Calculated properties

Q: What does r²SCAN with spin–orbit coupling give for Hf₂Ru₃Sb₂ (R3m, no. 160) (remark: The undoped crystal's own electrons and holes change the coefficient by 10 μV/K or more up to 10¹⁸ per cm³ at 600 K and up to 10¹⁹ at 900 K, and the second set's often at heavier doping and lower temperature too. Those values hang on the gap, and on giving electrons and holes the same relaxation time. HSE06 gives these bands a gap of 1.05 eV)?
A: The intrinsic electron or hole concentration at 600 K is 5e+17 cm⁻³ and the intrinsic electron or hole concentration at 900 K is 8.6e+18 cm⁻³.

Task: estimate the HSE06 with spin–orbit coupling result for CaLaBiTe (R3m, no. 160).
Answer: intrinsic electron or hole concentration at 300 K 5.7e+17 cm⁻³, intrinsic electron or hole concentration at 600 K 6.8e+18 cm⁻³ and intrinsic electron or hole concentration at 900 K 2.1e+19 cm⁻³

Task: estimate the HSE06 with spin–orbit coupling result for BeSiAsP (Cc, no. 9).
Answer: intrinsic electron or hole concentration at 900 K 2.9e+15 cm⁻³

Q: What does HSE06 with spin–orbit coupling give for CoSb₃ skutterudite?
A: The intrinsic electron or hole concentration at 600 K is 5.1e+16 cm⁻³ and the intrinsic electron or hole concentration at 900 K is 1.1e+18 cm⁻³.

Task: estimate the r²SCAN with spin–orbit coupling result for NaBeAs (P6₃/mmc, no. 194).
Answer: intrinsic electron or hole concentration at 900 K 1e+16 cm⁻³

Task: estimate the HSE06 with spin–orbit coupling result for CoB (Pnma, no. 62).
Answer: intrinsic electron or hole concentration at 300 K 4.9e+18 cm⁻³, intrinsic electron or hole concentration at 600 K 6.9e+19 cm⁻³ and intrinsic electron or hole concentration at 900 K 2.3e+20 cm⁻³

Q: What does HSE06 with spin–orbit coupling give for Nb₂Ru₃Si₂ (R3m, no. 160)?
A: The intrinsic electron or hole concentration at 600 K is 1.2e+17 cm⁻³ and the intrinsic electron or hole concentration at 900 K is 2.2e+18 cm⁻³.

Task: estimate the HSE06 with spin–orbit coupling result for ZrSnS₃ (Pnma, no. 62).
Answer: intrinsic electron or hole concentration at 900 K 1.5e+16 cm⁻³

Q: What does HSE06 with spin–orbit coupling give for 3R-WSe2 (R3m)?
A: The intrinsic electron or hole concentration at 900 K is 2.5e+16 cm⁻³.

Task: estimate the r²SCAN with spin–orbit coupling result for RhV3O9 (C2/c) (remark: The undoped crystal's own electrons and holes change the coefficient by 10 μV/K or more up to 10¹⁹ per cm³ at 900 K, and the second set's often at heavier doping and lower temperature too. Those values, of which some even have their sign reversed, hang on the gap, and on giving electrons and holes the same relaxation time. r2SCAN usually makes a gap too narrow. HSE06 gives these bands a gap of 2.19 eV).
Answer: intrinsic electron or hole concentration at 600 K 3.8e+16 cm⁻³ and intrinsic electron or hole concentration at 900 K 1.7e+18 cm⁻³

Task: estimate the r²SCAN with spin–orbit coupling result for Ag₃InAl₂Se₆ (I4̄, no. 82) (remark: The undoped crystal's own electrons and holes change the coefficient by 10 μV/K or more up to 10¹⁸ per cm³ at 900 K, and the second set's often at heavier doping and lower temperature too. Those values hang on the gap, and on giving electrons and holes the same relaxation time. r2SCAN usually makes a gap too narrow. HSE06 gives these bands a gap of 1.75 eV).
Answer: intrinsic electron or hole concentration at 900 K 2.3e+16 cm⁻³

Q: What does HSE06 with spin–orbit coupling give for Ba₂CaIn₂As₄ (C2/m, no. 12)?
A: The intrinsic electron or hole concentration at 600 K is 4e+16 cm⁻³ and the intrinsic electron or hole concentration at 900 K is 9.6e+17 cm⁻³.

Q: What does r²SCAN with spin–orbit coupling give for Ba₂ZnSb₂ (Ibam, no. 72) (remark: The undoped crystal's own electrons and holes change the coefficient by 10 μV/K or more up to 10¹⁹ per cm³ at 600 K and up to 10¹⁹ at 900 K, and the second set's often at heavier doping and lower temperature too. Those values hang on the gap, and on giving electrons and holes the same relaxation time. r2SCAN usually makes a gap too narrow. HSE06 gives these bands a gap of 0.58 eV)?
A: The intrinsic electron or hole concentration at 300 K is 9.5e+15 cm⁻³, the intrinsic electron or hole concentration at 600 K is 1.5e+18 cm⁻³ and the intrinsic electron or hole concentration at 900 K is 1.1e+19 cm⁻³.

Task: estimate the HSE06 with spin–orbit coupling result for ordered Mg₀.₂Hg₀.₄Cd₀.₄Te (I4̄m2, no. 119).
Answer: intrinsic electron or hole concentration at 600 K 5.1e+15 cm⁻³ and intrinsic electron or hole concentration at 900 K 1.3e+17 cm⁻³

Task: estimate the HSE06 with spin–orbit coupling result for Sb₃AsS₆ (Pmc2₁, no. 26).
Answer: intrinsic electron or hole concentration at 900 K 2.4e+16 cm⁻³

Q: What does r²SCAN with spin–orbit coupling give for AgV₃O₈ (P2₁/m, no. 11) (remark: The undoped crystal's own electrons and holes change the coefficient by 10 μV/K or more up to 10¹⁸ per cm³ at 600 K and up to 10²⁰ at 900 K, and the second set's often at heavier doping and lower temperature too. Those values, of which some even have their sign reversed, hang on the gap, and on giving electrons and holes the same relaxation time. r2SCAN usually makes a gap too narrow. HSE06 gives these bands a gap of 2.04 eV; The holes are so heavy that they may hop rather than move in bands, which the calculation assumes)?
A: The intrinsic electron or hole concentration at 600 K is 2.2e+17 cm⁻³ and the intrinsic electron or hole concentration at 900 K is 6.5e+18 cm⁻³.

Q: What does r²SCAN with spin–orbit coupling give for ScRuP (P6̄2m, no. 189) (remark: The undoped crystal's own electrons and holes change the coefficient by 10 μV/K or more up to 10²¹ per cm³ at 300 K, up to 10²¹ at 600 K and up to 10²¹ at 900 K, and the second set's often at heavier doping and lower temperature too. Those values, of which some even have their sign reversed, hang on the overlap, and on giving electrons and holes the same relaxation time. r2SCAN can close a real gap. HSE06 gives these bands no gap)?
A: The intrinsic electron or hole concentration at 300 K is 6.8e+21 cm⁻³, the intrinsic electron or hole concentration at 600 K is 6.8e+21 cm⁻³ and the intrinsic electron or hole concentration at 900 K is 6.8e+21 cm⁻³.

Task: estimate the r²SCAN with spin–orbit coupling result for Bi₂O₂Se (I4/mmm, no. 139) (remark: The undoped crystal's own electrons and holes change the coefficient by 10 μV/K or more up to 10¹⁸ per cm³ at 600 K and up to 10¹⁹ at 900 K, and the second set's often at heavier doping and lower temperature too. Those values, of which some even have their sign reversed, hang on the gap, and on giving electrons and holes the same relaxation time. r2SCAN usually makes a gap too narrow. HSE06 gives these bands a gap of 0.82 eV).
Answer: intrinsic electron or hole concentration at 600 K 2.3e+17 cm⁻³ and intrinsic electron or hole concentration at 900 K 3e+18 cm⁻³

Task: estimate the r²SCAN with spin–orbit coupling result for Ba₃In₂O₅Se (P4/mmm, no. 123) (remark: The undoped crystal's own electrons and holes change the coefficient by 10 μV/K or more up to 10¹⁹ per cm³ at 900 K, and the second set's often at heavier doping and lower temperature too. Those values hang on the gap, and on giving electrons and holes the same relaxation time. r2SCAN usually makes a gap too narrow. HSE06 gives these bands a gap of 1.31 eV).
Answer: intrinsic electron or hole concentration at 600 K 1.6e+16 cm⁻³ and intrinsic electron or hole concentration at 900 K 4e+17 cm⁻³

Q: What does r²SCAN with spin–orbit coupling give for YZnGe (P6₃/mmc, no. 194) (remark: The undoped crystal's own electrons and holes change the coefficient by 10 μV/K or more up to 10²¹ per cm³ at 300 K, up to 10²¹ at 600 K and up to 10²¹ at 900 K, and the second set's often at heavier doping and lower temperature too. Those values, of which some even have their sign reversed, hang on the overlap, and on giving electrons and holes the same relaxation time. r2SCAN can close a real gap. HSE06 gives these bands no gap)?
A: The intrinsic electron or hole concentration at 300 K is 1.2e+21 cm⁻³, the intrinsic electron or hole concentration at 600 K is 1.3e+21 cm⁻³ and the intrinsic electron or hole concentration at 900 K is 1.3e+21 cm⁻³.

Task: estimate the r²SCAN with spin–orbit coupling result for Cu₂BeSiS₄ (I4̄2m, no. 121).
Answer: intrinsic electron or hole concentration at 900 K 2.4e+15 cm⁻³

Q: What does r²SCAN with spin–orbit coupling give for Sr₄Bi₂S (Cmce, no. 64) (remark: The undoped crystal's own electrons and holes change the coefficient by 10 μV/K or more up to 10¹⁸ per cm³ at 900 K, and the second set's often at heavier doping and lower temperature too. Those values hang on the gap, and on giving electrons and holes the same relaxation time. r2SCAN usually makes a gap too narrow. HSE06 gives these bands a gap of 0.62 eV)?
A: The intrinsic electron or hole concentration at 600 K is 2e+16 cm⁻³ and the intrinsic electron or hole concentration at 900 K is 4.5e+17 cm⁻³.

Q: What does r²SCAN with spin–orbit coupling give for Cu2SnO3 (Imm2) (remark: The undoped crystal's own electrons and holes change the coefficient by 10 μV/K or more up to 10²¹ per cm³ at 300 K, up to 10²¹ at 600 K and up to 10²¹ at 900 K, and the second set's often at heavier doping and lower temperature too. Those values, of which some even have their sign reversed, hang on the overlap, and on giving electrons and holes the same relaxation time. r2SCAN can close a real gap. HSE06 gives these bands no gap)?
A: The intrinsic electron or hole concentration at 300 K is 3.6e+20 cm⁻³, the intrinsic electron or hole concentration at 600 K is 5.5e+20 cm⁻³ and the intrinsic electron or hole concentration at 900 K is 8e+20 cm⁻³.

Q: What does r²SCAN with spin–orbit coupling give for PtSe₂ (R3̄m, no. 166) (remark: The undoped crystal's own electrons and holes change the coefficient by 10 μV/K or more up to 10¹⁹ per cm³ at 300 K, up to 10²⁰ at 600 K and up to 10²⁰ at 900 K, and the second set's often at heavier doping and lower temperature too. Those values, of which some even have their sign reversed, hang on the gap, and on giving electrons and holes the same relaxation time. r2SCAN usually makes a gap too narrow. HSE06 gives these bands a gap of 0.46 eV)?
A: The intrinsic electron or hole concentration at 300 K is 1e+18 cm⁻³, the intrinsic electron or hole concentration at 600 K is 2.1e+19 cm⁻³ and the intrinsic electron or hole concentration at 900 K is 7.5e+19 cm⁻³.